Calculated properties

compound & system & theory & remark & result \\
\hline
the gas-phase reaction W(O)HCl3 → WOCl2 + HCl & - & ωB97M(2)//PBE0-D3(BJ) & not checked against measurements; a ground state's spin is unsure & enthalpy change of the reaction at 298 K 157.6 kJ/mol \\
gas-phase reaction Ta(NtBu)(NEtMe)3 + HF → Ta(NtBu)F(NEtMe)2 + HNEtMe & - & r²SCAN-D4//PBE0-D3(BJ) & not checked against measurements & enthalpy change of the reaction at 298 K -98.9 kJ/mol \\
gas-phase reaction Ga(NHtBu)3 → Ga(NH2)(NHtBu)2 + Me2C=CH2 & - & CCSD(T)//PBE0-D3(BJ) & not checked against measurements & enthalpy change of the reaction at 298 K 61.9 kJ/mol \\
gas-phase reaction CoCl2(tmeda) + H2 → CoHCl(tmeda) + HCl & tmeda: tetramethylethylenediamine & CCSD(T)//PBE0-D3(BJ) & not checked against measurements & enthalpy change of the reaction at 298 K 166.7 kJ/mol \\
gas-phase reaction Co(CH2CHCH2)(CO)3 → Co(CH2CHCH2)(CO)2 + CO & - & ωB97M-V//PBE0-D3(BJ) & this method missed its lab check & molar reaction enthalpy at 298 K 85.2 kJ/mol \\
the gas-phase reaction GaH2Br → GaH + HBr & - & r²SCAN-D4//PBE0-D3(BJ) & not checked against measurements & enthalpy change of the reaction at 298 K 210.0 kJ/mol \\
gas-phase reaction H2O → OH + H & - & CCSD(T)//PBE0-D3(BJ) & not checked against measurements & molar reaction enthalpy at 298 K 493.8 kJ/mol \\
gas-phase reaction BiH2Ph → BiH + C6H6 & - & CCSD(T)//PBE0-D3(BJ) & not checked against measurements; spin-orbit coupling is treated only roughly & enthalpy change of the reaction at 298 K -22.4 kJ/mol \\
gas-phase reaction As(NMe2)3 + H2O → As(NMe2)2(OH) + HNMe2 & - & CCSD(T)//PBE0-D3(BJ) & not checked against measurements & enthalpy change of the reaction at 298 K -12.7 kJ/mol \\
gas-phase reaction ZnH(SiMe3) → Zn + SiHMe3 & - & ωB97M-V//PBE0-D3(BJ) & not checked against measurements & enthalpy change of the reaction at 298 K -21.7 kJ/mol; Gibbs free energy of reaction at 298 K and 1 bar -53 kJ/mol; Gibbs free energy of reaction at 500 K and 1 bar -75 kJ/mol; Gibbs free energy of reaction at 700 K and 1 bar -96 kJ/mol \\
gas-phase reaction Zr(NMe2)3(OiPr) → Zr(NMe2)3(OH) + propene & - & ωB97M(2)//PBE0-D3(BJ) & not checked against measurements & enthalpy change of the reaction at 298 K 72.8 kJ/mol \\
gas-phase reaction SiH3Cl → SiH3 + Cl & - & CCSD(T)//PBE0-D3(BJ) & not checked against measurements & molar reaction enthalpy at 298 K 447.8 kJ/mol \\
the gas-phase reaction HfCp2Cl2 + B(OH)(OSiH3)2 → Hf(OB(OSiH3)2)Cp2Cl + HCl & second reactant: a molecular model of boron's hydroxyl; surface modeled: silica & PW6B95-D3(BJ)//ωB97X-D3(BJ) & not checked against measurements & ΔH of reaction at 298 K 20.9 kJ/mol \\
gas-phase reaction Rh(hfac)(C2H4)2 + NH3 → Rh(NH2)(C2H4)2 + Hhfac & hfac: hexafluoroacetylacetonato & CCSD(T)//PBE0-D3(BJ) & not checked against measurements & enthalpy change of the reaction at 298 K 193.6 kJ/mol \\
vapor-phase ligand metathesis of MoO₂F₂ with Al(CH₃)₂Cl giving MoO₂ClF and Al(CH₃)₂F & - & PBE0-D3(BJ)//ωB97X-D3(BJ) & not checked against measurements & ΔH of reaction at 298 K -22.3 kJ/mol \\
the gas-phase reaction MoF6 + SiH(NH2)3 → MoHF5 + SiF(NH2)3 & second reactant: a molecular model of a hydride on nitride; surface modeled: silicon nitride & r²SCAN-D4//ωB97X-D3(BJ) & not checked against measurements & ΔH of reaction at 298 K -29.1 kJ/mol \\
gas-phase reaction Hf(CH3O)3Cp + Si(NH2)4 → Hf(NHSi(NH2)3)(CH3O)2Cp + CH3OH & second reactant: a molecular model of an amino group; surface modeled: silicon nitride & r²SCAN-D4//ωB97X-D3(BJ) & not checked against measurements; the new group bends back onto the metal, which a surface may not allow & ΔH of reaction at 298 K 35.2 kJ/mol \\
the gas-phase reaction Co(CO)3(NO) → Co(CO)2(NO) + CO & - & rev-vdW-DF2//PBE0-D3(BJ) & the same calculation in ωB97M-V missed its lab check & molar reaction enthalpy at 298 K 170.8 kJ/mol \\
gas-phase reaction MoEt6 + H2O → MoEt5(OH) + C2H6 & - & r²SCAN-D4//PBE0-D3(BJ) & not checked against measurements & enthalpy change of the reaction at 298 K -139.1 kJ/mol \\
the gas-phase silylation IrH(CO)4 + Si2H6 → Ir(SiH3)(CO)4 + SiH4 & - & ωB97M-V//ωB97X-D3(BJ) & not checked against measurements & ΔH of reaction at 298 K -40.0 kJ/mol; ΔG_r at 1 bar and 100 °C -33.7 kJ/mol; ΔG_r at 1 bar and 200 °C -31.2 kJ/mol; ΔG_r at 1 bar and 300 °C -28.6 kJ/mol; ΔG_r at 1 bar and 400 °C -25.8 kJ/mol \\
vapor-phase ligand metathesis of In(CH₃)₃ with SiH₂I₂ giving In(CH₃)₂I and SiH₂ICH₃ & - & PW6B95-D3(BJ)//ωB97X-D3(BJ) & not checked against measurements & ΔH of reaction at 298 K -114.6 kJ/mol \\
gas-phase reaction AlH2(EtCp) → AlH + EtCpH & EtCpH: 1-ethylcyclopentadiene & ωB97M(2)//PBE0-D3(BJ) & not checked against measurements & molar reaction enthalpy at 298 K 200.2 kJ/mol \\
gas-phase reaction ZrI4 → ZrI3 + I & - & optB88-vdW//PBE0-D3(BJ) & not checked against measurements & molar reaction enthalpy at 298 K 337.0 kJ/mol \\
the gas-phase reaction Mo(C6H6)(CO)3 → Mo(C6H6)(CO)2 + CO & - & RPBE//PBE0-D3(BJ) & the same calculation in ωB97M-V missed its lab check & molar reaction enthalpy at 298 K 205.1 kJ/mol \\
the gas-phase reaction BF3 → BF2 + F & - & rev-vdW-DF2//PBE0-D3(BJ) & not checked against measurements & molar reaction enthalpy at 298 K 710.6 kJ/mol \\
gas-phase reaction AlH2(NH2) → AlH + NH3 & - & r²SCAN-D4//PBE0-D3(BJ) & not checked against measurements & enthalpy change of the reaction at 298 K 235.3 kJ/mol \\
gas-phase reaction TiBr4 + H2S → TiBr3(SH) + HBr & - & r²SCAN-D4//PBE0-D3(BJ) & not checked against measurements & enthalpy change of the reaction at 298 K 55.3 kJ/mol \\
the gas-phase reaction RhH(PF3)4 + NH3 → Rh(NH2)(PF3)4 + H2 & - & r²SCAN-D4//PBE0-D3(BJ) & not checked against measurements; a species has a lower, rearranged form & enthalpy change of the reaction at 298 K 259.8 kJ/mol \\
the gas-phase reaction cyclo[CH2CH2CH2CH2CH2CH2] → cyclo[CH2CH2CH2CH2CHCH] + H2 & - & ωB97M-V//PBE0-D3(BJ) & not checked against measurements & molar reaction enthalpy at 298 K 123.1 kJ/mol \\
the gas-phase reaction MoO2Br2 + Si(OH)(OSiH3)3 → MoO2(OH)Br + SiBr(OSiH3)3 & second reactant: a molecular model of a lone silanol; surface modeled: silica & r²SCAN-D4//ωB97X-D3(BJ) & not checked against measurements & ΔH of reaction at 298 K 45.6 kJ/mol \\
gas-phase reaction SiF(CH3)3 → C2H6 + SiFCH3 & - & rev-vdW-DF2//PBE0-D3(BJ) & not checked against measurements & molar reaction enthalpy at 298 K 233.2 kJ/mol \\
gas-phase reaction AlH3(NEtMe2) + HF → AlH2F(NEtMe2) + H2 & - & PBE0-D3(BJ) & - & enthalpy change of the reaction at 298 K -173.2 kJ/mol; ΔrS(298 K, 1 bar) -25 J/(mol K) \\